compound  symmetry  case  theory  remark  result
NiAu3InBi  P3m1  -  WC  -  mean density of states in a window of roughly ±0.2 eV centred on E_F 0.376 states/eV per atom
LaRuVSi2  I-4m2  -  r2SCAN+SOC  -  mean density of states in a window of roughly ±0.2 eV centred on E_F 0.682 states/eV per atom; maximum atom-resolved spin moment 1.247 μ_B; largest magnitude of the atomic orbital moment μ_L 0.009 μ_B
LaAu2SbAs  P4/nmm  -  HSE  -  mean density of states in a window of roughly ±0.2 eV centred on E_F 0.211 states/eV per atom
FeNi6Ge  #123  -0.8% uniaxial strain parallel to [001]  GGA-PBEsol  -  mean density of states in a window of roughly ±0.2 eV centred on E_F 0.758 states/eV per atom; near-E_F spin polarization -38.65 %; maximum atom-resolved spin moment 2.871 μ_B; spin-orbit-induced magnetic anisotropy energy (positive for an easy axis) 0.011 meV per atom; magnetocrystalline anisotropy energy per unit volume (positive values favor an easy axis) 0.161 MJ/m³; atomic orbital magnetic moment (most magnetic element) 0.051 μ_B
ZrFeCo4  #216  -  GGA-PBEsol  -  mean density of states in a window of roughly ±0.2 eV centred on E_F 1.092 states/eV per atom; near-E_F spin polarization -63.45 %; maximum atom-resolved spin moment 2.754 μ_B
W2S3  P21/m  +1% biaxial strain in the (001) plane  GFN1-xTB (tight binding)  -  mean density of states in a window of roughly ±0.2 eV centred on E_F 0.242 states/eV per atom; strain energy E_s 1.735 meV per atom; ⟨σ_∥⟩ (tension positive) 1.733 GPa
RhZn2Ga  #11  -  HLE17  -  mean density of states in a window of roughly ±0.2 eV centred on E_F 0.358 states/eV per atom
Zr2CdAl  #123  -  GGA-PBEsol  -  mean density of states in a window of roughly ±0.2 eV centred on E_F 0.704 states/eV per atom; average electron speed at the Fermi level 3.753 10⁵ m/s; Voigt–Reuss–Hill shear modulus 44.40 GPa; Hill-averaged Young's modulus 116.4 GPa; elastic modulus C11 137.7 GPa; elastic modulus C12 88.84 GPa
Cs2RbRhO6  Fm-3m  +1% biaxial strain in the (001) plane  r²SCAN  doubtful: the average over energy may be far from the value at the Fermi level itself, and can even change the other way  mean density of states in a window of roughly ±0.2 eV centred on E_F 1.289 states/eV per atom
FePd2Co2Pt4  #8  -  GGA-PBEsol  -  mean density of states in a window of roughly ±0.2 eV centred on E_F 0.964 states/eV per atom; near-E_F spin polarization -39.44 %; maximum atom-resolved spin moment 3.052 μ_B
PdNb2Te6  -  sheet  LDA  -  mean density of states in a window of roughly ±0.2 eV centred on E_F 0.302 states/eV per atom
K2NaUF6  #225  -  HSE  doubtful  mean density of states in a window of roughly ±0.2 eV centred on E_F 0.876 states/eV per atom; near-E_F spin polarization 96.37 %
La4SbAs2Te  #10  -  TM  -  mean density of states in a window of roughly ±0.2 eV centred on E_F 0.311 states/eV per atom
ScHfCoNi  #216  under +1.12% shear between [001] and [110]  TASK  -  mean density of states in a window of roughly ±0.2 eV centred on E_F 0.714 states/eV per atom; average electron speed at the Fermi level 4.750 10⁵ m/s
UCoGa  #189  (0001) biaxial strain, ε = +2.4%  LDA  -  mean density of states in a window of roughly ±0.2 eV centred on E_F 1.583 states/eV per atom; near-E_F spin polarization 54.15 %; maximum atom-resolved spin moment 1.011 μ_B
Ti6P2O  C2/m  -  LDA  -  mean density of states in a window of roughly ±0.2 eV centred on E_F 0.664 states/eV per atom
Fe2Pd3Ni3  #6  under biaxial strain of +1.5% in the (001) plane, other dimensions fixed  LAK  -  mean density of states in a window of roughly ±0.2 eV centred on E_F 0.666 states/eV per atom; near-E_F spin polarization -61.72 %; maximum atom-resolved spin moment 3.122 μ_B
Mg3La3Pt2Pd  #189  -  OFR2  -  mean density of states in a window of roughly ±0.2 eV centred on E_F 0.763 states/eV per atom
CoPdSi4  #166  -  r2SCAN+rVV10  -  mean density of states in a window of roughly ±0.2 eV centred on E_F 0.171 states/eV per atom
Ir5GaAl4  P4/mmm  +3% shear strain between [110] and [001]  HSE  -  mean density of states in a window of roughly ±0.2 eV centred on E_F 0.171 states/eV per atom; strain energy E_s 5.029 meV per atom; τ_shear 3.994 GPa
Sc3Cu2Cd  P4/mmm  -  WC  -  mean density of states in a window of roughly ±0.2 eV centred on E_F 0.753 states/eV per atom
RhCu4Al5  #12  (010) biaxial strain, ε = +1.5%  r²SCAN  -  mean density of states in a window of roughly ±0.2 eV centred on E_F 0.269 states/eV per atom; strain energy E_s 5.156 meV per atom; ⟨σ_∥⟩ (tension positive) 3.929 GPa
Y3PdIn5  P-62m  -0.75% uniaxial strain along [1-100]  HISS  -  mean density of states in a window of roughly ±0.2 eV centred on E_F 0.232 states/eV per atom; strain energy E_s 0.466 meV per atom; uniaxial stress σ (positive in tension) -0.866 GPa
Rh3IrAl4  #123  -  HSE12s  -  mean density of states in a window of roughly ±0.2 eV centred on E_F 0.164 states/eV per atom